* LaLuO$_{3}$ (lanthanum lutetium oxide) in P3m1, +0.75% equibiaxial strain in (0001): GGA-PBEsol (remark: without LO-TO splitting) highest optical phonon frequency at Γ 529 cm⁻¹
* L12 lanthanum tristannide in Pm-3m: GGA-PBE (remark: without LO-TO splitting) highest optical phonon frequency at Γ 137 cm⁻¹
* In6AlAs7 in I-4m2: PET-OMAD-S (machine-learned potential) (remark: without LO-TO splitting) highest optical phonon frequency at Γ 335 cm⁻¹
* ordered W$_{0.5}$Mo$_{0.5}$S$_{2}$, two-dimensional crystal, both in-plane lattice constants changed by -0.5%: GGA-PBE (remark: without LO-TO splitting) highest optical phonon frequency at Γ 450 cm⁻¹
* beta-YDS in C2/m: PET-OMat-S+D3(BJ) (machine-learned potential) (remark: without LO-TO splitting) highest optical phonon frequency at Γ 1065 cm⁻¹
* WMo$_{2}$ in P-3m1, -1.2% strain applied along the [0001] axis: GGA-PBEsol (remark: without LO-TO splitting) highest optical phonon frequency at Γ 240 cm⁻¹
* ordered Sn$_{0.3}$Si$_{0.7}$ in R3m, -1.6% equibiaxial strain in (0001): GGA-PBEsol (remark: without LO-TO splitting) highest optical phonon frequency at Γ 473 cm⁻¹
* Zn$_{3}$InAlO$_{6}$ in R3m, +2% strain along [0001], no Poisson relaxation: PET-MAD-S 1.6 (machine-learned potential) (remark: without LO-TO splitting) highest optical phonon frequency at Γ 685 cm⁻¹